When Al4PdPtSr2 in #38 is calculated with r2SCAN, the permittivity at 633 nm (ε1) is -5.5 and the permittivity at 633 nm (ε2) is 9.8. We ran r2SCAN on Ni5S8 in #216 and found that its permittivity at 633 nm (ε1) is -2.6 and its permittivity at 633 nm (ε2) is 16. When RhRu4Y5 in #123 is calculated with r2SCAN, the permittivity at 633 nm (ε1) is -2.0 and the permittivity at 633 nm (ε2) is 12. We ran r2SCAN on LaRu2Al3 in Cmcm and found that its permittivity at 633 nm (ε1) is -6.4 and its permittivity at 633 nm (ε2) is 14. We ran r2SCAN on AgAl3Ca3Si2 in #189 and found that its permittivity at 633 nm (ε1) is 13 and its permittivity at 633 nm (ε2) is 32. We ran r2SCAN on Au6SnZn5 in #10 and found that its permittivity at 633 nm (ε1) is -20 and its permittivity at 633 nm (ε2) is 17. When Zr2Ni3 in Cmce is calculated with r2SCAN, the permittivity at 633 nm (ε1) is -7.4 and the permittivity at 633 nm (ε2) is 31. When AsBiCuSr in #129 is calculated with r2SCAN+rVV10, the permittivity at 633 nm (ε1) is -2.4 and the permittivity at 633 nm (ε2) is 2.2. We ran r2SCAN on MgPtRhSn in #119 and found that its permittivity at 633 nm (ε1) is -0.50 and its permittivity at 633 nm (ε2) is 12. We ran r2SCAN on Pt3Y2 in #12 and found that its permittivity at 633 nm (ε1) is 1.6 and its permittivity at 633 nm (ε2) is 18. When FeIr2Si in #123 is calculated with r2SCAN, the permittivity at 633 nm (ε1) is 4.7 and the permittivity at 633 nm (ε2) is 18. When Co2GeHf in #225 is calculated with r2SCAN, the permittivity at 633 nm (ε1) is 25 and the permittivity at 633 nm (ε2) is 12. When Au5Mg6Zn in #71 is calculated with r2SCAN, the permittivity at 633 nm (ε1) is -32 and the permittivity at 633 nm (ε2) is 14. When Ge3MgPt4Y2 in #115 is calculated with r2SCAN, the permittivity at 633 nm (ε1) is -0.27 and the permittivity at 633 nm (ε2) is 10. When LaO6PtRa2 in #225 is calculated with r2SCAN, the permittivity at 633 nm (ε1) is 3.8 and the permittivity at 633 nm (ε2) is 0.74. We ran r2SCAN on IrRh in #166 and found that its permittivity at 633 nm (ε1) is -29 and its permittivity at 633 nm (ε2) is 39. We ran r2SCAN+U on IrNiO4 in #109 and found that its permittivity at 633 nm (ε1) is -0.25 and its permittivity at 633 nm (ε2) is 9.2. We ran r2SCAN on CaPdIn6 in P4/mmm and found that its permittivity at 633 nm (ε1) is -7.9 and its permittivity at 633 nm (ε2) is 34. We ran r2SCAN+rVV10 on La6MgTe8 in #225 and found that its permittivity at 633 nm (ε1) is 3.8 and its permittivity at 633 nm (ε2) is 2.7. When Al3Cu2PdSc3 in #189 is calculated with r2SCAN, the permittivity at 633 nm (ε1) is -2.7 and the permittivity at 633 nm (ε2) is 20. We ran r2SCAN on GaNZr2 in #194 and found that its permittivity at 633 nm (ε1) is 5.8 and its permittivity at 633 nm (ε2) is 22. We ran r2SCAN on Ge4Ir3PtY2 in #115 and found that its permittivity at 633 nm (ε1) is -4.2 and its permittivity at 633 nm (ε2) is 14. When Ba10As4O3 in I4/mmm is calculated with r2SCAN+rVV10, the permittivity at 633 nm (ε1) is 7.4 and the permittivity at 633 nm (ε2) is 1.4. When ZrCuGe2 in P4/nmm is calculated with r2SCAN, the permittivity at 633 nm (ε1) is 4.5 and the permittivity at 633 nm (ε2) is 23. When Rh3Ta2 in #43 is calculated with r2SCAN, the permittivity at 633 nm (ε1) is 5.1 and the permittivity at 633 nm (ε2) is 30. When HfTaIr in Pmmn is calculated with r2SCAN, the permittivity at 633 nm (ε1) is -1.6 and the permittivity at 633 nm (ε2) is 21. When InMgPd2 in #123 is calculated with r2SCAN, the permittivity at 633 nm (ε1) is -8.1 and the permittivity at 633 nm (ε2) is 4.1. We ran r2SCAN on CoCuInTi in #216 and found that its permittivity at 633 nm (ε1) is 3.4 and its permittivity at 633 nm (ε2) is 14. We ran r2SCAN on Al7Au3Tb in #167 and found that its permittivity at 633 nm (ε1) is 7.4 and its permittivity at 633 nm (ε2) is 33. When Ga2Pd5Y in #139 is calculated with r2SCAN, the permittivity at 633 nm (ε1) is 5.0 and the permittivity at 633 nm (ε2) is 18. When IrAgZn2 in Fm-3m is calculated with r2SCAN, the permittivity at 633 nm (ε1) is -9.9 and the permittivity at 633 nm (ε2) is 16. When PtTlH4 in C2/c is calculated with r2SCAN, the permittivity at 633 nm (ε1) is 5.7 and the permittivity at 633 nm (ε2) is 2.5.